Calculated properties

S (C2/c), at 4 GPa by rev-vdW-DF2 (remark: doubtful) -> hole effective mass (harmonic mean over directions) 1.158 m₀
rhombohedral In6AlSb3As4 (R3m) by MACE-MPA-0 (machine-learned potential) -> C44 27.35 GPa, VRH Poisson's ratio 0.329, longitudinal sound speed in the polycrystalline material 3.464 km s⁻¹, vt (polycrystal) 1.750 km s⁻¹, θD from the mean sound velocity 199.7 K
LaNi7O12 (Im-3), at 9 GPa by r²SCAN -> magnetic moment 0.3 μ_B/atom
rhombohedral KNaBeGeCl6 (R3), (0001) in-plane biaxial strain of -1% by r²SCAN -> electron effective mass m* 1.55 m₀
Hf2Sn3Te10 (P-3m1), +1% biaxial strain in the (0001) plane by MVS -> computed electronic band gap 0.2 eV
zinc-blende ZnPo by r²SCAN (remark: without LO-TO splitting) -> highest optical phonon frequency at Γ 157 cm⁻¹
orthorhombic MoCr2C (Cmcm), uniaxial [100] strain of +1.5% by TM -> electronic density of states near the Fermi level (within about 0.2 eV) 0.737 states/eV per atom
trigonal W2ZrS5Te (P3m1) by GFN1-xTB (tight binding) (remark: doubtful: it relaxed to a cell whose proportions differ from the given one's by over 8%) -> incompressibility 62 GPa
tetragonal CaIr2Sn7 (I4/mmm) by MS-B86bl (remark: doubtful: it includes the strain energy of another functional's geometry) -> heat of formation -0.3 eV atom⁻¹
Ca2YSe3 (P-3m1), on the lattice of Ca2YS3 by HSE -> computed electronic band gap 0.0 eV
Ca4Bi2O (I4/mmm), +4.5% biaxial strain in the (100) plane, other dimensions held by HSE -> average nearest-neighbor distance ⟨dNN⟩ 2.801 Å, min. Ca–1NN distance 2.372 Å, d_max from Ca to its first coordination shell 2.816 Å
rhombohedral InMgSb (R3m), (0001) in-plane biaxial strain of -2.4% by GGA-PBEsol -> mean atomic volume 26 Å³ per atom